Computed values

Calculations on Sb5TiU3 (P6_3/mcm) with r²SCAN (remark: the magnetic order is undecided) yield a largest atomic moment of 2.52 μB, a magnetisation of 0.41 T, a size of the spin polarisation at Fermi level of 59 % and a lead of parallel spins over the best other order of 3 meV per magnetic atom.

With r2SCAN+U, we obtain for Cu2FeO4Sr (P4_2/mmc) a largest atomic moment of 3.46 μB, a magnetisation of 0.29 T, a size of the spin polarisation at Fermi level of 46 % and a lead of parallel spins over the best other order of 27 meV per magnetic atom.

Calculations on CrFeNiO4 (Imma) with r2SCAN+U yield a largest atomic moment of 3.73 μB, a magnetisation of 0.00 T and a lead of parallel spins over the best other order of -145.2 meV per magnetic atom. Experimentally, CrFeNiO4 (spinel, Fd-3m) has a saturation moment per atom of 0.057 μB (4 K).

With r2SCAN+U, we obtain for CeO4ScSr (Cmc2_1) (remark: the magnetic order is undecided) a largest atomic moment of 0.93 μB, a magnetisation of 0.11 T and a lead of parallel spins over the best other order of 0.0 meV per magnetic atom.

With r2SCAN+U+rVV10, we obtain for Cs2LiMnCl6 (I4/mmm) a largest atomic moment of 3.81 μB, a magnetisation of 0.18 T and a lead of parallel spins over the best other order of 6 meV per magnetic atom.

With r2SCAN+U, we obtain for CoCsI3 (Pm-3m) (remark: the magnetic order is undecided) a largest atomic moment of 2.61 μB and a magnetisation of 0.00 T.

Calculations on Cs4Mn3O15V4 (C2/m) with r2SCAN+U yield a largest atomic moment of 4.28 μB, a magnetisation of 0.00 T and a lead of parallel spins over the best other order of -2 meV per magnetic atom.

Calculations on Ag2EuSe4Si (I222) with r2SCAN+rVV10 (remark: the magnetic order is undecided) yield a largest atomic moment of 6.91 μB, a magnetisation of 0.00 T and a lead of parallel spins over the best other order of -1 meV per magnetic atom.

Calculations on CuTiCl6 (P2) with r2SCAN+U+rVV10 yield a largest atomic moment of 0.52 μB, a magnetisation of 0.00 T and a lead of parallel spins over the best other order of -11 meV per magnetic atom.

Calculations on Cl3Ti (R32) with GGA-PBE yield a largest atomic moment of 0.79 μB and a magnetisation of 0.12 T.

Calculations on L12 TiCo3 (Pm-3m) with GGA-PBEsol (remark: the magnetic order is undecided) yield a largest atomic moment of 0.25 μB, a magnetisation of 0.17 T, a size of the spin polarisation at Fermi level of 33 % and a lead of parallel spins over the best other order of 1 meV per magnetic atom.

Calculations on Co3Cr5O12 (R3) with GGA-PBE yield a largest atomic moment of 2.27 μB.

Calculations on CrO8V3 (Cm) with r2SCAN+U yield a largest atomic moment of 2.32 μB, a magnetisation of 0.49 T and a lead of parallel spins over the best other order of 11 meV per magnetic atom.

Calculations on CrCsF3 (P4/mbm) with r2SCAN+U yield a largest atomic moment of 3.08 μB, a magnetisation of 0.00 T and a lead of parallel spins over the best other order of -7 meV per magnetic atom.

With r2SCAN+U, we obtain for F7TiV (Imma) a largest atomic moment of 1.53 μB, a magnetisation of 0.00 T and a lead of parallel spins over the best other order of -6.7 meV per magnetic atom.

With r2SCAN+rVV10, we obtain for K3MnFeS4 (P212121) a largest atomic moment of 3.80 μB, a magnetisation of 0.00 T and a lead of parallel spins over the best other order of -412 meV per magnetic atom.

Calculations on F10Mn3Ni2 (C2/m) with r2SCAN+U yield a largest atomic moment of 4.26 μB, a magnetisation of 0.71 T and a lead of parallel spins over the best other order of -30 meV per magnetic atom.

With r²SCAN, we obtain for MnRuP (Pnma) a largest atomic moment of 3.76 μB, a magnetisation of 0.00 T, a size of the spin polarisation at Fermi level of 0.0 % and a lead of parallel spins over the best other order of -55 meV per magnetic atom.

With r2SCAN+U, we obtain for Fe4K2O7 (P-31m) a largest atomic moment of 3.98 μB, a magnetisation of 0.00 T and a lead of parallel spins over the best other order of -269 meV per magnetic atom.

Calculations on LiMoN2 (R3m) with r2SCAN+rVV10 (remark: the magnetic order is undecided) yield a largest atomic moment of 0.11 μB, a magnetisation of 0.09 T, a size of the spin polarisation at Fermi level of 30 % and a lead of parallel spins over the best other order of 1 meV per magnetic atom.

Calculations on KNiO4Sn (C2) with r2SCAN+U yield a largest atomic moment of 1.67 μB, a magnetisation of 0.00 T and a lead of parallel spins over the best other order of -2 meV per magnetic atom.

With r2SCAN+rVV10, we obtain for Li9Mn2P4Cl (I4/m) a largest atomic moment of 3.98 μB, a magnetisation of 0.00 T and a lead of parallel spins over the best other order of -272.8 meV per magnetic atom.

With r²SCAN, we obtain for URhGa5 (P4/mmm) a largest atomic moment of 2.21 μB, a magnetisation of 0.00 T, a size of the spin polarisation at Fermi level of 0.0 % and a lead of parallel spins over the best other order of -95 meV per magnetic atom.

With r²SCAN, we obtain for As4Mn5Na2 (R-3m) (remark: the magnetic order is undecided) a largest atomic moment of 4.41 μB, a magnetisation of 0.26 T and a lead of parallel spins over the best other order of -315.1 meV per magnetic atom.

With r2SCAN+U+rVV10, we obtain for Br5Mn4N (P-3m1) a largest atomic moment of 4.54 μB and a magnetisation of 0.00 T.

Calculations on F15Fe4Mn (C2/c) with r2SCAN+U yield a largest atomic moment of 4.08 μB, a magnetisation of 0.00 T and a lead of parallel spins over the best other order of -103 meV per magnetic atom.

Calculations on CoMoO6V (P-42_1m) with r²SCAN yield a largest atomic moment of 2.42 μB, a magnetisation of 0.50 T and a lead of parallel spins over the best other order of 2 meV per magnetic atom.

With r2SCAN+U, we obtain for Mn3MoO6 (R-3m) a largest atomic moment of 4.02 μB, a magnetisation of 0.00 T and a lead of parallel spins over the best other order of -164 meV per magnetic atom.

With r2SCAN+U, we obtain for FeO3Si (C2/c) a largest atomic moment of 3.51 μB, a magnetisation of 0.00 T and a lead of parallel spins over the best other order of -1 meV per magnetic atom.

With r²SCAN, we obtain for Ag4GdMg3 (Im-3m) a largest atomic moment of 7.24 μB, a magnetisation of 0.58 T, a size of the spin polarisation at Fermi level of 18 % and a lead of parallel spins over the best other order of 35 meV per magnetic atom.

Calculations on BaCuMn2O6 (C2/m) with GGA-PBE yield a largest atomic moment of 2.37 μB, a magnetisation of 0.00 T and a lead of parallel spins over the best other order of -21 meV per magnetic atom.

Calculations on Cl3KMn (Pnma) with r2SCAN+U+rVV10 yield a largest atomic moment of 4.47 μB, a magnetisation of 0.00 T and a lead of parallel spins over the best other order of -34 meV per magnetic atom. In experiments on Cl3KMn (Pnma), the ordered moment is 4.6 μB (α, for Mn).